Relaxed structures from a DFT study of interstitial H near the interface of Si2N2O on Si(001)

They can include metastable forms and reference structures, such as a clean host or a free molecule. Learned potentials proposed many of the starting structures, and made any amorphous part.

A periodic cell (H9N50O25Si161, charge +1), relaxed in r2SCAN:
245
Lattice="11.5491 0 0 0 11.5491 0 -0.0578 0.2343 28.0609" pbc="T T T"
O 7.35 7.47 0.113
N 11.335 0.23 0.164
N 3.509 3.362 0.369
Si 9.498 3.9 0.729
Si 6.531 11.49 0.664
Si 5.872 7.667 0.835
Si 1.386 0.357 0.892
Si 5.112 3.72 0.924
Si 1.394 7.815 0.881
Si 9.709 0.1 0.988
Si 10.498 7.815 0.974
Si 2.084 4.041 1.162
Si 1.905 9.835 2.045
Si 5.813 1.821 2.1
Si 9.63 5.879 2.066
Si 5.96 9.659 2.097
Si 5.573 5.742 2.165
Si 9.766 9.673 2.246
Si 9.528 2.06 2.262
Si 1.672 2.102 2.422
Si 1.93 6.017 2.35
Si 7.642 5.832 3.426
Si 3.902 9.767 3.38
Si 3.809 1.923 3.485
Si 7.622 1.99 3.593
Si 11.479 5.793 3.589
Si 7.791 9.621 3.562
Si 0.096 9.758 3.617
Si 3.826 5.941 3.685
Si 11.36 2.053 3.755
Si 3.83 0.051 4.884
Si 3.831 3.891 4.863
Si 7.667 3.952 4.886
Si 7.684 7.708 4.909
Si 11.536 7.775 4.918
Si 3.869 7.904 4.915
Si 7.698 11.581 4.91
Si 11.51 0.081 5.017
Si 11.475 3.967 5.053
Si 5.74 3.943 6.243
Si 1.928 0.072 6.294
Si 5.756 0.058 6.253
Si 1.93 3.903 6.272
Si 9.533 3.953 6.343
Si 1.928 7.789 6.272
Si 5.77 7.805 6.298
Si 9.604 7.755 6.299
Si 9.575 11.597 6.338
Si 1.923 1.998 7.647
Si 5.756 2.009 7.597
Si 1.944 5.834 7.617
Si 5.731 5.844 7.636
Si 9.574 1.999 7.666
Si 9.582 5.858 7.71
Si 1.901 9.7 7.657
Si 5.758 9.723 7.665
Si 9.572 9.677 7.693
Si -0.018 1.996 8.99
Si 3.848 2.019 8.988
Si 7.642 1.999 9.009
Si 0.021 5.805 8.993
Si 3.827 5.825 9.025
Si 7.631 5.846 9.043
Si -0.017 9.688 9.021
Si 3.829 9.713 9.027
Si 7.648 9.718 9.06
Si 0.013 7.728 10.337
Si -0.014 0.089 10.362
Si 3.837 0.125 10.369
Si 7.641 0.111 10.414
Si 0.009 3.889 10.395
Si 3.828 3.898 10.41
Si 7.661 3.894 10.399
Si 3.822 7.761 10.354
Si 7.602 7.779 10.39
Si 9.598 7.698 11.615
Si 1.917 0.156 11.729
Si 9.615 3.863 11.736
Si 1.926 7.763 11.729
Si 9.607 11.638 11.71
Si 5.709 0.13 11.8
Si 1.914 3.883 11.814
Si 5.744 3.888 11.783
Si 5.677 7.765 11.785
Si 9.571 9.626 12.905
Si 9.557 5.82 13.022
Si 1.899 9.758 12.998
Si 1.924 5.849 13.118
Si 5.736 5.808 13.124
Si 5.619 9.732 13.108
Si 9.675 1.956 13.161
Si 1.93 1.98 13.27
Si 5.75 2.024 13.254
Si 7.655 9.533 14.222
Si 11.486 9.754 14.231
Si 11.467 5.906 14.346
Si 7.767 1.938 14.522
Si 3.847 5.782 14.52
Si 7.679 5.753 14.451
Si 3.656 9.775 14.553
Si -0.004 2.018 14.667
Si 3.841 2.035 14.725
Si 11.485 7.903 15.595
Si 7.778 11.371 15.591
Si 7.608 7.715 15.721
Si 3.765 7.767 15.753
Si 7.832 3.88 15.893
Si -0.012 4.136 15.852
Si 11.431 11.444 15.861
Si 3.805 4.002 16.135
Si 4.058 11.649 16.156
Si 9.561 8.173 16.902
Si 6.04 10.618 16.931
Si 1.786 7.689 17.013
Si 1.795 10.711 16.993
Si 5.671 8.116 17.061
Si 5.922 3.629 17.214
Si 9.425 11.091 17.233
Si 9.725 4.385 17.326
Si 1.756 4.59 17.357
N 2.999 0.175 17.626
N 1.754 9.25 17.887
N 1.637 6.237 18.022
O 9.378 0.965 18.081
N 9.128 9.55 18.053
N 6.142 2.125 18.217
H 10.025 3.309 18.295
O 5.339 7.215 18.421
Si 9.768 6.541 18.467
O 1.357 3.602 18.595
N 6.31 4.635 18.626
Si 6.264 0.445 18.749
H 0.742 1.175 18.963
N 8.26 7.122 19.091
Si 3.416 0.3 19.353
Si 5.491 5.918 19.41
Si 8.892 1.469 19.547
Si 6.608 3.196 19.5
Si 8.312 8.813 19.488
Si 1.431 2.316 19.581
N 11.015 7.01 19.641
Si 1.613 9.413 19.6
N 4.956 11.231 19.637
Si 1.115 6.541 19.685
N 3.139 1.978 19.762
N 7.573 0.445 19.91
N 4.067 5.086 19.913
H 7.899 6.638 19.909
O 6.835 9.363 19.919
N 8.195 2.999 20.027
O 0.055 9.612 20.005
N 2.13 7.913 20.275
N 2.395 10.781 20.29
O 10.138 1.256 20.546
Si 3.981 3.313 20.515
O 5.554 2.951 20.727
Si 10.834 8.361 20.72
N 1.351 5.372 20.845
O 6.23 6.427 20.825
Si 5.561 10.013 20.766
N 9.225 8.764 20.95
N 0.704 2.638 21.12
Si 3.042 5.449 21.221
N 4.747 8.593 21.409
Si 7.53 0.306 21.63
Si 10.759 2.174 21.741
Si 3.092 8.13 21.741
Si 8.32 3.254 21.752
N 3.046 3.833 21.817
O 9.907 3.569 21.932
Si 1.33 4.004 21.888
Si 2.385 10.887 22.032
N 6.078 11.094 22.024
Si 5.912 7.433 22.1
H 7.456 4.358 22.152
O -0.027 8.153 22.169
N 8.768 10.965 22.358
O 3.639 0.215 22.467
N 8.015 1.738 22.544
N 3.11 6.59 22.48
Si 8.699 9.28 22.496
N 7.179 8.457 22.736
O 1.083 11.546 22.691
N 2.526 9.354 22.776
Si 5.097 0.33 23.161
N 10.727 1.449 23.31
N 5.173 2.035 23.361
Si 9.131 0.697 23.465
H 6.072 2.489 23.451
N 0.848 4.34 23.527
N 5.401 6.386 23.468
H 6.791 8.78 23.625
Si 11.11 8.065 23.738
Si 0.829 1.084 23.884
O 7.961 6.033 23.865
N 9.746 9.112 23.923
N 2.221 2.123 23.971
Si 3.795 5.982 23.988
N 10.539 6.504 23.978
Si 3.905 2.616 24.296
N 3.522 4.316 24.407
Si 11.343 5.147 24.527
Si 2.218 9.401 24.472
Si 6.54 5.947 24.615
Si 1.93 3.668 24.687
Si 9.212 5.924 24.841
N 0.945 8.234 24.759
H 1.833 10.741 24.799
N 5.294 11.371 24.773
N 8.495 11.528 24.932
N 9.905 4.351 25.055
H 5.144 10.417 25.073
O 6.561 4.443 25.222
Si 9.211 10.008 25.298
O 0.594 0.678 25.446
N 3.221 6.769 25.416
O 3.501 9.285 25.539
O 6.437 7.087 25.781
Si 1.532 7.042 25.88
N 4.14 2.109 25.976
N 0.628 5.636 25.986
Si 5.401 0.967 26.052
N 6.861 1.933 26.133
O 8.086 9.16 26.118
N 9.798 1.712 26.311
N 1.643 3.299 26.346
O 8.904 6.65 26.264
O 10.428 10.472 26.281
Si 8.255 0.963 26.383
Si 10.993 0.46 26.537
Si 9.777 3.406 26.464
Si 6.881 3.6 26.6
Si 7.697 7.68 26.618
Si 3.582 8.012 26.576
Si 2.953 2.471 27.153
Si 0.792 4.458 27.296
N 8.376 3.847 27.373
N 2.027 7.803 27.352
O 5.454 11.633 27.432
O 5.795 4.231 27.577
H 10.023 8.19 27.628
N 10.8 3.944 27.722
O 4.747 8.135 27.658
O 2.406 1.051 27.786
N 8.141 0.286 28.017

A periodic cell (H9N50O25Si161, net moment 1 μB), relaxed in r2SCAN:
245
Lattice="11.5491 0 0 0 11.5491 0 -0.0578 0.2343 28.0609" pbc="T T T"
O 7.349 7.475 0.109
N 11.318 0.228 0.171
N 3.493 3.342 0.369
Si 9.485 3.907 0.721
Si 6.53 11.485 0.67
Si 1.372 0.343 0.888
Si 5.093 3.703 0.924
Si 5.883 7.635 0.858
Si 1.371 7.782 0.905
Si 9.694 0.097 0.982
Si 10.48 7.808 0.991
Si 2.068 4.031 1.145
Si 1.897 9.817 2.043
Si 5.808 1.81 2.108
Si 9.623 5.869 2.079
Si 5.957 9.645 2.099
Si 5.582 5.714 2.185
Si 9.521 2.06 2.254
Si 9.756 9.672 2.251
Si 1.67 2.092 2.415
Si 1.925 5.99 2.366
Si 7.643 5.813 3.441
Si 3.897 9.756 3.379
Si 3.805 1.911 3.485
Si 7.62 1.983 3.59
Si 11.475 5.777 3.595
Si 7.784 9.614 3.565
Si 0.093 9.748 3.615
Si 11.358 2.038 3.741
Si 3.827 5.927 3.692
Si 3.832 0.041 4.888
Si 3.834 3.877 4.87
Si 7.67 3.935 4.892
Si 7.684 7.699 4.91
Si 11.536 7.763 4.916
Si 3.868 7.894 4.918
Si 7.698 11.575 4.91
Si 11.514 0.073 5.013
Si 11.48 3.946 5.045
Si 5.746 3.929 6.247
Si 1.929 0.065 6.295
Si 5.761 0.053 6.257
Si 1.93 3.887 6.271
Si 9.544 3.928 6.327
Si 9.606 7.744 6.292
Si 1.926 7.779 6.271
Si 5.773 7.797 6.298
Si 9.58 11.59 6.33
Si 5.767 2.001 7.609
Si 1.943 5.821 7.612
Si 5.741 5.834 7.635
Si 1.927 1.988 7.652
Si 9.587 1.989 7.66
Si 9.595 5.832 7.68
Si 1.904 9.691 7.656
Si 5.769 9.714 7.665
Si 9.584 9.67 7.678
Si -0.015 1.992 8.992
Si 3.855 2.013 8.992
Si 7.666 1.997 9.008
Si 0.013 5.788 8.977
Si 3.83 5.807 9.012
Si 7.661 5.816 9.017
Si -0.016 9.682 9.016
Si 3.836 9.704 9.018
Si 7.67 9.711 9.05
Si 0.01 7.711 10.313
Si 3.833 7.744 10.33
Si 7.668 7.748 10.343
Si 3.845 0.113 10.363
Si 7.675 0.108 10.401
Si 0.002 3.888 10.393
Si 3.826 3.893 10.414
Si 7.675 3.89 10.408
Si -0.011 11.633 10.359
Si 9.626 7.707 11.639
Si 1.92 0.153 11.716
Si 1.918 7.741 11.686
Si 5.747 7.702 11.685
Si 9.625 11.646 11.73
Si 5.744 0.117 11.763
Si 1.901 3.885 11.809
Si 5.749 3.867 11.783
Si 9.623 3.877 11.763
Si 9.636 9.641 12.941
Si 1.908 9.726 12.936
Si 5.733 9.653 12.955
Si 5.772 5.803 13.097
Si 9.592 5.838 13.063
Si 1.927 5.855 13.11
Si 5.736 1.995 13.245
Si 9.671 1.971 13.184
Si 1.896 1.983 13.254
Si 7.688 9.531 14.215
Si 3.803 9.654 14.281
Si 0.008 9.818 14.279
Si 11.507 5.955 14.407
Si 7.745 1.933 14.533
Si 3.873 5.785 14.479
Si 7.692 5.76 14.469
Si -0.014 2.027 14.706
Si 3.801 1.973 14.691
Si 7.676 11.363 15.599
Si 7.604 7.732 15.735
Si 3.79 7.782 15.69
Si -0.023 7.98 15.652
Si 3.847 11.394 15.824
Si 7.829 3.882 15.912
Si 0.029 4.163 15.891
Si 11.459 11.482 15.943
Si 3.828 3.999 16.05
Si 9.563 8.22 16.908
Si 5.855 10.673 16.898
Si 1.863 7.842 17.065
Si 5.648 8.159 17.058
Si 5.895 3.655 17.224
Si 1.902 11.027 17.183
Si 9.381 11.127 17.197
Si 9.741 4.415 17.337
Si 1.859 4.666 17.351
N 1.922 9.398 17.943
O 9.266 1.002 18.034
N 1.705 6.325 18.019
N 9.099 9.586 18.045
N 6.074 2.176 18.244
H 10.043 3.358 18.319
N 2.145 0.608 18.413
O 5.31 7.255 18.419
Si 9.771 6.581 18.469
O 1.732 3.628 18.567
N 6.274 4.679 18.621
Si 6.151 0.486 18.737
H 0.136 1.87 18.736
N 8.256 7.155 19.081
Si 1.488 2.145 19.288
Si 5.463 5.961 19.424
Si 8.832 1.474 19.521
Si 6.583 3.246 19.515
Si 8.292 8.846 19.482
N 11.023 7.048 19.633
N 4.862 11.208 19.606
Si 3.312 0.364 19.659
Si 1.124 6.561 19.689
Si 1.66 9.462 19.658
N 7.486 0.474 19.888
H 7.883 6.664 19.889
O 6.808 9.38 19.924
N 3.212 2.022 19.998
N 8.182 3.021 19.995
N 4.067 5.143 19.986
O 0.072 9.651 19.981
N 2.103 7.926 20.331
O 10.059 1.204 20.53
Si 4.001 3.366 20.624
N 2.486 10.661 20.568
Si 10.848 8.41 20.707
Si 5.503 10.013 20.747
O 5.605 3.07 20.806
N 1.321 5.35 20.819
O 6.252 6.469 20.82
N 9.229 8.797 20.937
N 0.755 2.531 21.03
Si 2.99 5.478 21.257
N 4.719 8.591 21.429
Si 7.473 0.331 21.607
Si 10.801 2.136 21.647
Si 8.351 3.265 21.717
Si 1.322 3.916 21.804
Si 3.065 8.141 21.803
O 9.947 3.538 21.862
N 3.042 3.896 21.898
N 6.012 11.119 22.001
H 7.549 4.404 22.147
Si 5.897 7.448 22.099
O -0.034 8.21 22.18
Si 2.388 10.807 22.244
N 8.698 10.978 22.352
N 7.984 1.762 22.52
N 3.051 6.6 22.526
Si 8.678 9.295 22.481
N 7.163 8.472 22.734
O 3.589 11.73 22.72
O 1.044 11.442 22.835
N 2.564 9.284 22.959
Si 5.107 0.317 23.219
N 10.711 1.448 23.26
Si 9.111 0.722 23.423
N 5.161 2.026 23.395
H 6.04 2.524 23.397
N 0.812 4.303 23.475
N 5.374 6.389 23.468
H 6.764 8.834 23.602
Si 11.094 8.084 23.743
Si 0.788 1.101 23.887
O 7.94 6.064 23.87
N 9.724 9.129 23.919
N 2.191 2.127 23.977
Si 3.765 5.978 23.993
N 10.525 6.511 23.95
Si 3.868 2.611 24.295
N 3.499 4.318 24.454
Si 11.316 5.125 24.459
Si 6.518 5.967 24.613
Si 2.192 9.381 24.618
Si 1.892 3.679 24.668
Si 9.201 5.948 24.829
N 0.88 8.235 24.838
N 5.381 11.352 24.82
H 1.789 10.716 24.946
N 8.499 11.561 24.92
N 9.869 4.363 25.036
H 5.187 10.408 25.129
O 6.546 4.467 25.232
Si 9.194 10.033 25.285
N 3.195 6.782 25.422
O 0.559 0.722 25.459
O 3.465 9.299 25.705
O 6.421 7.108 25.784
N 0.621 5.587 25.932
Si 1.499 7.011 25.885
N 4.118 2.085 25.976
Si 5.399 0.973 26.068
O 8.07 9.19 26.122
N 6.848 1.951 26.158
N 9.777 1.737 26.339
N 1.625 3.275 26.343
O 8.904 6.683 26.252
O 10.402 10.49 26.29
Si 8.242 0.977 26.372
Si 10.967 0.479 26.54
Si 9.754 3.433 26.453
Si 6.865 3.621 26.602
Si 7.688 7.703 26.607
Si 3.551 7.96 26.636
Si 2.931 2.451 27.14
Si 0.779 4.443 27.269
N 8.359 3.88 27.376
N 1.991 7.714 27.393
O 5.433 11.655 27.464
O 5.776 4.239 27.586
H 10.019 8.182 27.641
N 10.781 3.967 27.714
O 4.711 8.044 27.728
O 2.393 1.032 27.79
N 8.13 0.283 28.015

A periodic cell (H9N50O25Si161, net moment 1 μB), relaxed in r2SCAN:
245
Lattice="11.5491 0 0 0 11.5491 0 -0.0578 0.2343 28.0609" pbc="T T T"
O 7.375 7.458 0.114
N 11.318 0.236 0.172
N 3.493 3.36 0.348
Si 9.486 3.893 0.709
Si 6.524 11.464 0.657
Si 1.38 0.342 0.896
Si 5.101 3.699 0.916
Si 5.909 7.618 0.883
Si 1.365 7.775 0.907
Si 9.691 0.091 0.998
Si 10.482 7.802 0.986
Si 2.066 4.034 1.145
Si 1.895 9.815 2.034
Si 5.796 1.798 2.084
Si 9.624 5.859 2.062
Si 5.956 9.64 2.096
Si 9.515 2.059 2.248
Si 5.592 5.698 2.187
Si 9.751 9.664 2.251
Si 1.662 2.094 2.411
Si 1.916 5.991 2.364
Si 7.648 5.811 3.437
Si 3.893 9.757 3.371
Si 3.798 1.921 3.479
Si 7.607 1.984 3.576
Si 11.465 5.782 3.593
Si 7.781 9.62 3.567
Si 0.088 9.75 3.614
Si 11.349 2.044 3.739
Si 3.824 5.928 3.684
Si 3.821 0.046 4.88
Si 3.821 3.883 4.868
Si 7.66 3.935 4.888
Si 7.675 7.702 4.91
Si 11.524 7.769 4.92
Si 3.861 7.897 4.912
Si 7.688 11.583 4.907
Si 11.503 0.079 5.012
Si 11.465 3.952 5.046
Si 5.733 3.94 6.244
Si 1.918 0.076 6.294
Si 5.748 0.064 6.253
Si 9.567 0.052 6.333
Si 1.916 3.901 6.272
Si 9.529 3.94 6.336
Si 1.918 7.788 6.27
Si 5.761 7.804 6.297
Si 9.593 7.756 6.297
Si 5.75 2.013 7.603
Si 1.925 5.835 7.614
Si 5.722 5.844 7.629
Si 1.911 2.001 7.65
Si 9.571 2 7.665
Si 9.57 5.849 7.689
Si 1.892 9.702 7.651
Si 5.751 9.725 7.659
Si 9.564 9.68 7.68
Si 3.839 2.029 8.991
Si 7.643 2.013 9.012
Si 11.52 2.008 8.997
Si -0.005 5.813 8.986
Si 3.813 5.823 9.014
Si 7.627 5.84 9.026
Si 3.821 9.719 9.02
Si 11.52 9.697 9.015
Si 7.646 9.725 9.052
Si -0.009 7.737 10.332
Si 3.817 7.76 10.336
Si 3.829 0.132 10.365
Si 7.643 0.124 10.405
Si 11.523 0.099 10.362
Si -0.017 3.908 10.4
Si 3.808 3.909 10.416
Si 7.647 3.91 10.412
Si 7.616 7.77 10.364
Si 9.587 7.721 11.633
Si 9.599 0.111 11.715
Si 1.907 0.174 11.719
Si 1.912 7.766 11.699
Si 5.698 7.752 11.732
Si 5.716 0.141 11.776
Si 1.887 3.905 11.81
Si 5.723 3.893 11.792
Si 9.596 3.896 11.758
Si 9.573 9.654 12.924
Si 5.654 9.711 13.026
Si 1.899 9.756 12.953
Si 5.742 5.828 13.118
Si 1.92 5.873 13.115
Si 9.572 5.855 13.065
Si 9.644 1.984 13.169
Si 1.883 2.005 13.258
Si 5.713 2.024 13.258
Si 7.639 9.563 14.228
Si 11.508 9.791 14.219
Si 11.497 5.963 14.399
Si 3.726 9.766 14.405
Si 7.728 1.942 14.535
Si 3.849 5.828 14.514
Si 7.673 5.781 14.476
Si 3.781 2.025 14.717
Si 11.506 2.034 14.679
Si -0.024 7.987 15.637
Si 7.617 11.386 15.632
Si 3.778 7.832 15.725
Si 7.596 7.754 15.738
Si 11.389 11.456 15.847
Si 7.843 3.89 15.906
Si 0.033 4.162 15.874
Si 3.758 11.54 16.005
Si 3.825 4.032 16.09
Si 9.572 8.199 16.895
Si 5.802 10.686 16.933
Si 1.848 7.904 17.052
Si 5.652 8.183 17.066
Si 5.919 3.649 17.21
Si 9.358 11.103 17.156
Si 1.709 11.183 17.245
Si 9.765 4.402 17.329
Si 1.839 4.67 17.343
N 1.865 9.506 17.947
O 9.357 0.977 18.041
N 1.713 6.344 18.026
N 9.134 9.568 18.056
N 6.12 2.159 18.263
H 10.077 3.34 18.316
O 5.349 7.266 18.444
N 1.178 0.795 18.536
Si 9.812 6.565 18.455
O 1.606 3.594 18.583
N 6.32 4.666 18.63
H 0.205 0.566 18.739
Si 6.184 0.469 18.756
N 8.304 7.118 19.109
Si 1.629 2.204 19.418
Si 5.53 5.966 19.409
Si 8.875 1.459 19.5
Si 6.643 3.237 19.502
Si 8.365 8.812 19.475
N 11.061 7.068 19.639
Si 1.656 9.495 19.633
Si 1.155 6.593 19.669
N 4.963 11.194 19.762
N 7.542 0.46 19.898
N 3.308 1.978 19.858
H 7.98 6.639 19.943
O 6.89 9.349 19.946
N 8.233 3.003 20.004
N 4.108 5.143 19.961
O 0.089 9.678 20.039
N 2.151 7.973 20.33
Si 3.618 0.387 20.363
O 10.143 1.193 20.48
Si 4.067 3.418 20.548
N 2.415 10.738 20.543
Si 10.887 8.403 20.727
O 5.635 3.045 20.79
N 1.355 5.373 20.805
O 6.283 6.436 20.838
Si 5.648 9.95 20.816
N 0.786 2.528 20.96
N 9.269 8.764 20.957
Si 3.023 5.477 21.236
N 4.787 8.575 21.452
Si 7.567 0.319 21.611
Si 10.84 2.101 21.638
Si 8.416 3.256 21.714
O 10.022 3.517 21.836
Si 1.335 3.942 21.773
N 3.055 3.854 21.815
Si 3.128 8.143 21.793
Si 5.953 7.414 22.119
N 6.123 11.094 22.07
O 3.678 0.301 22.214
H 7.623 4.397 22.152
O 0.036 8.224 22.193
Si 2.36 10.778 22.229
N 8.798 10.968 22.339
N 8.058 1.753 22.522
N 3.093 6.597 22.508
Si 8.733 9.281 22.49
N 7.206 8.467 22.739
O 1.114 11.439 22.919
N 2.696 9.33 22.98
Si 5.145 0.367 23.154
N 10.773 1.431 23.25
Si 9.16 0.701 23.445
N 5.169 2.057 23.362
H 6.049 2.554 23.363
N 0.827 4.262 23.433
N 5.411 6.377 23.475
H 6.822 8.796 23.627
Si 11.133 8.072 23.746
Si 0.826 1.117 23.944
O 7.962 6.045 23.864
N 10.555 6.499 23.922
N 9.762 9.11 23.928
N 2.242 2.111 23.961
Si 3.801 5.987 23.994
Si 3.905 2.634 24.325
N 3.509 4.325 24.405
Si 11.336 5.104 24.427
Si 6.548 5.936 24.624
Si 1.911 3.68 24.659
Si 2.24 9.374 24.651
N 5.143 11.379 24.749
Si 9.232 5.938 24.817
N 0.936 8.221 24.815
N 8.488 11.526 24.904
N 9.892 4.346 24.999
H 5.005 10.419 25.041
H 1.832 10.707 24.981
O 6.546 4.422 25.197
Si 9.211 10.01 25.292
N 3.233 6.776 25.414
O 0.59 0.72 25.49
O 3.504 9.277 25.726
O 6.456 7.064 25.796
N 0.67 5.554 25.877
Si 1.536 6.988 25.879
N 4.139 2.117 25.986
Si 5.375 0.958 26.057
N 6.84 1.911 26.107
O 8.081 9.16 26.105
O 8.942 6.669 26.238
N 9.78 1.717 26.279
N 1.634 3.261 26.317
O 10.425 10.488 26.268
Si 8.243 0.955 26.369
Si 9.758 3.415 26.424
Si 10.973 0.476 26.558
Si 6.862 3.583 26.583
Si 7.718 7.675 26.622
Si 3.577 7.932 26.663
Si 2.935 2.459 27.155
N 8.361 3.849 27.334
Si 0.787 4.427 27.26
N 2.009 7.685 27.386
O 5.459 11.591 27.402
O 5.775 4.21 27.557
H 10.019 8.196 27.636
N 10.779 3.961 27.674
O 4.748 8.014 27.728
O 2.4 1.032 27.778
N 8.135 0.278 27.996

A periodic cell (H9N50O25Si161, net moment 1 μB), relaxed in r2SCAN:
245
Lattice="11.5491 0 0 0 11.5491 0 -0.0578 0.2343 28.0609" pbc="T T T"
O 7.362 7.467 0.105
N 11.324 0.232 0.17
N 3.5 3.333 0.352
Si 9.49 3.908 0.721
Si 6.536 11.479 0.678
Si 1.382 0.329 0.898
Si 5.102 3.696 0.921
Si 5.899 7.623 0.876
Si 1.362 7.764 0.912
Si 9.699 0.095 0.993
Si 10.479 7.805 0.99
Si 2.077 4.02 1.146
Si 1.898 9.805 2.038
Si 5.813 1.807 2.102
Si 9.624 5.867 2.075
Si 5.961 9.641 2.098
Si 9.525 2.063 2.25
Si 5.59 5.702 2.187
Si 9.755 9.67 2.252
Si 1.671 2.083 2.413
Si 1.921 5.98 2.366
Si 7.647 5.814 3.442
Si 3.898 9.757 3.373
Si 3.807 1.921 3.483
Si 7.623 1.991 3.588
Si 11.472 5.777 3.596
Si 7.785 9.619 3.569
Si 0.092 9.747 3.615
Si 11.358 2.043 3.74
Si 3.828 5.929 3.688
Si 3.829 0.046 4.88
Si 3.83 3.884 4.87
Si 7.67 3.94 4.895
Si 7.681 7.704 4.912
Si 11.532 7.766 4.918
Si 3.867 7.899 4.913
Si 7.697 11.583 4.909
Si 11.511 0.077 5.01
Si 11.474 3.949 5.047
Si 5.742 3.941 6.248
Si 1.926 0.076 6.292
Si 5.756 0.065 6.252
Si 1.925 3.901 6.272
Si 9.54 3.94 6.338
Si 1.925 7.789 6.269
Si 5.768 7.806 6.298
Si 9.603 7.754 6.295
Si 9.577 11.6 6.332
Si 1.921 2.001 7.648
Si 5.76 2.013 7.604
Si 1.936 5.835 7.611
Si 5.733 5.847 7.633
Si 1.9 9.704 7.648
Si 9.58 1.999 7.663
Si 9.584 5.848 7.688
Si 5.76 9.727 7.657
Si 9.574 9.679 7.677
Si 3.847 2.029 8.99
Si 7.654 2.012 9.011
Si 11.529 2.008 8.995
Si 0.008 5.813 8.983
Si 3.821 5.825 9.012
Si 7.644 5.842 9.025
Si 3.829 9.721 9.015
Si 7.656 9.726 9.046
Si 11.529 9.699 9.012
Si 0.003 7.737 10.324
Si 3.825 7.763 10.33
Si -0.017 0.1 10.36
Si 3.837 0.131 10.361
Si 7.656 0.122 10.402
Si -0.006 3.909 10.395
Si 3.817 3.91 10.412
Si 7.661 3.91 10.409
Si 7.635 7.774 10.358
Si 9.606 7.737 11.629
Si 9.611 0.113 11.716
Si 1.915 0.176 11.716
Si 5.712 7.741 11.715
Si 1.919 7.772 11.693
Si 5.726 0.138 11.766
Si 1.895 3.909 11.806
Si 5.734 3.891 11.783
Si 9.611 3.9 11.755
Si 9.607 9.664 12.937
Si 9.573 5.868 13.048
Si 5.681 9.697 13
Si 1.907 9.76 12.953
Si 5.747 5.824 13.109
Si 1.924 5.881 13.107
Si 5.725 2.021 13.244
Si 9.655 1.987 13.166
Si 1.891 2.008 13.253
Si 7.658 9.555 14.213
Si -0.011 9.818 14.259
Si 11.493 5.996 14.377
Si 3.756 9.729 14.37
Si 7.735 1.95 14.524
Si 3.852 5.816 14.504
Si 7.678 5.785 14.464
Si 3.794 2.024 14.703
Si 11.518 2.049 14.682
Si 7.658 11.386 15.598
Si 3.784 7.814 15.72
Si 7.6 7.754 15.731
Si -0.025 7.998 15.658
Si -0.003 4.192 15.834
Si 7.829 3.898 15.895
Si 3.837 11.508 15.94
Si 11.425 11.49 15.909
Si 3.813 4.026 16.085
Si 9.56 8.218 16.905
Si 5.86 10.682 16.912
Si 1.857 7.862 17.059
Si 5.655 8.177 17.062
Si 5.905 3.673 17.208
Si 1.832 11.071 17.171
Si 9.365 11.116 17.164
Si 9.741 4.424 17.314
Si 1.797 4.671 17.287
O 9.315 0.999 18.018
N 1.684 6.313 18.028
N 1.926 9.459 17.978
N 9.106 9.591 18.056
N 6.098 2.189 18.251
H 10.076 3.356 18.284
O 5.323 7.265 18.436
O 1.467 3.539 18.472
Si 9.771 6.58 18.462
N 6.32 4.688 18.623
Si 6.158 0.499 18.728
N 1.656 0.626 18.73
N 8.264 7.153 19.104
H 0.875 11.7 19.202
Si 5.516 5.974 19.414
Si 8.857 1.457 19.49
Si 1.676 2.302 19.454
Si 6.653 3.256 19.491
Si 8.305 8.85 19.475
N 4.848 11.236 19.641
Si 1.113 6.541 19.679
N 11.025 7.042 19.655
Si 1.684 9.402 19.679
Si 3.31 0.337 19.785
N 3.34 2.057 19.844
N 7.503 0.477 19.88
H 7.93 6.675 19.935
O 6.819 9.388 19.933
N 8.247 3.013 19.975
N 4.112 5.128 19.978
O 0.102 9.644 20.006
N 2.13 7.884 20.343
O 10.144 1.175 20.446
Si 4.119 3.412 20.609
N 2.493 10.614 20.609
Si 10.85 8.402 20.721
O 5.694 3.078 20.813
N 1.344 5.304 20.785
O 6.267 6.461 20.834
Si 5.526 10.001 20.765
N 9.237 8.802 20.94
N 0.795 2.503 20.959
Si 3.01 5.457 21.233
N 4.736 8.582 21.437
Si 7.501 0.334 21.597
Si 10.827 2.079 21.617
Si 8.419 3.267 21.691
O 10.031 3.506 21.801
N 3.062 3.842 21.839
Si 1.343 3.911 21.81
Si 3.092 8.111 21.82
N 6.038 11.127 21.997
H 7.661 4.433 22.122
Si 5.92 7.44 22.113
O -0.01 8.214 22.186
Si 2.416 10.762 22.294
N 8.726 10.98 22.338
N 8.04 1.769 22.494
N 3.065 6.559 22.514
Si 8.694 9.295 22.486
O 3.616 0.198 22.64
N 7.178 8.47 22.744
O 1.071 11.417 22.846
N 2.612 9.249 22.996
Si 5.124 0.325 23.21
N 10.752 1.423 23.226
Si 9.133 0.712 23.425
N 5.164 2.034 23.376
H 6.049 2.52 23.448
N 0.81 4.26 23.442
N 5.388 6.383 23.469
H 6.813 8.777 23.648
Si 11.105 8.078 23.749
Si 0.813 1.079 23.903
O 7.948 6.053 23.859
N 10.537 6.499 23.929
N 9.737 9.126 23.917
N 2.198 2.118 23.955
Si 3.783 5.966 24
Si 3.875 2.601 24.307
N 3.493 4.307 24.427
Si 11.32 5.105 24.43
Si 6.532 5.956 24.616
Si 1.889 3.672 24.681
Si 2.207 9.354 24.657
Si 9.212 5.941 24.817
N 0.886 8.219 24.848
N 5.363 11.351 24.805
H 1.811 10.701 24.938
N 8.506 11.558 24.907
N 9.876 4.351 25.008
H 5.206 10.399 25.109
O 6.546 4.452 25.215
Si 9.201 10.03 25.288
N 3.213 6.784 25.406
O 0.567 0.701 25.459
O 3.464 9.291 25.747
O 6.441 7.098 25.778
N 0.676 5.53 25.872
Si 1.517 6.981 25.882
N 4.122 2.072 25.97
Si 5.407 0.962 26.073
N 6.853 1.943 26.134
O 8.07 9.182 26.102
O 8.923 6.682 26.234
N 9.788 1.734 26.306
N 1.627 3.234 26.337
O 10.41 10.489 26.281
Si 8.25 0.976 26.375
Si 9.756 3.43 26.441
Si 10.973 0.476 26.552
Si 6.868 3.611 26.596
Si 7.704 7.695 26.611
Si 3.558 7.936 26.662
Si 2.938 2.43 27.153
Si 0.793 4.416 27.267
N 8.363 3.876 27.355
N 1.996 7.666 27.394
O 5.449 11.638 27.452
O 5.772 4.228 27.568
H 10.016 8.19 27.639
N 10.781 3.98 27.688
O 4.73 8.013 27.73
O 2.403 1.007 27.785
N 8.14 0.286 28.003
